crystal  symmetry  system  theory  result
AlCoNb  Pnma, orthorhombic  (100) face, 6.0 Å film  r2SCAN  average distance from each atom to its closest neighbor 2.412 angstrom; distance between the top and bottom atomic planes of the slab 5.569 angstrom; shortest interatomic distance 2.393 angstrom
Nb4B2SnS  P-6m2  (11-20) surface, 8.2 Å film  r2SCAN  average distance from each atom to its closest neighbor 2.321 angstrom; distance between the top and bottom atomic planes of the slab 7.186 angstrom; shortest interatomic distance 2.149 angstrom
GaPdRhZn  -  (110) slab, about 8 Å thick, with Cd for the outermost Ga  PBEsol  average distance from each atom to its closest neighbor 2.540 angstrom; thickness between the outermost atoms 7.128 angstrom; shortest interatomic distance between a substituted site and the remainder of the film 2.708 angstrom
Cs2AuMnBr6  I4/mmm  (100) surface, 3.9 Å film  HSE06  average distance from each atom to its closest neighbor 2.673 angstrom; distance between the top and bottom atomic planes of the slab 3.440 angstrom; shortest interatomic distance 2.394 angstrom
GeO<sub>3</sub>Sn  P2<sub>1</sub>/c, monoclinic  two-dimensional crystal, 1 layer  r²SCAN+rVV10  average distance from each atom to its closest neighbor 1.833 angstrom; thickness between the outermost atoms 5.696 angstrom; lattice parameter a 5.793 angstrom; b 9.258 angstrom
FrICl2  R-3m  (10-10) surface, 10.9 Å film  HSE06  average distance from each atom to its closest neighbor 2.819 angstrom; distance between the top and bottom atomic planes of the slab 9.572 angstrom; shortest interatomic distance 2.481 angstrom
In<sub>5</sub>Se  Cm, monoclinic  (010) face, 5.8 Å film  PBEsol  average distance from each atom to its closest neighbor 2.869 angstrom; distance between the top and bottom atomic planes of the slab 4.070 angstrom; shortest interatomic distance 2.719 angstrom
TiNbO4  Pmma  (100) surface, 5.8 Å film  r2SCAN  average distance from each atom to its closest neighbor 1.858 angstrom; distance between the top and bottom atomic planes of the slab 4.796 angstrom; shortest interatomic distance 1.810 angstrom
Zn6S5Te  C2  (100) surface, 5.8 Å film  HSE06  average distance from each atom to its closest neighbor 2.320 angstrom; distance between the top and bottom atomic planes of the slab 4.122 angstrom; shortest interatomic distance 2.276 angstrom
Au<sub>2</sub>In  I4/mcm, tetragonal  (101) face, 9.1 Å film  r2SCAN  average distance from each atom to its closest neighbor 2.786 angstrom; distance between the top and bottom atomic planes of the slab 7.303 angstrom; shortest interatomic distance 2.734 angstrom
NiSiTa  Pnma, orthorhombic  (100) face, 6.2 Å film  r2SCAN  average distance from each atom to its closest neighbor 2.355 angstrom; distance between the top and bottom atomic planes of the slab 5.700 angstrom; shortest interatomic distance 2.210 angstrom
Heusler NbNi<sub>2</sub>Sn  -  (110) face, 10.8 Å film  r2SCAN  average distance from each atom to its closest neighbor 2.573 angstrom; distance between the top and bottom atomic planes of the slab 9.309 angstrom; shortest interatomic distance 2.526 angstrom